[r2SCAN + T-matrix and Boltzmann transport] zinc-blende silicon carbide, Te substitutional on C (Te_C), charge +2, no free-carrier scattering, 1e20 defects/cm³ (remark: this method missed its lab check on dopants that give free carriers; the defect's scattering is probably a little low; may not be converged in the phonon mesh): reduction of the lattice thermal conductivity at 300 K = 65 %, added thermal resistivity at 300 K = 3.7 m K/kW